Calculated properties

r2SCAN+U run on VTiY₂O₆ (P2₁/c, No. 14) finished: net magnetic moment = 0.00 μB/atom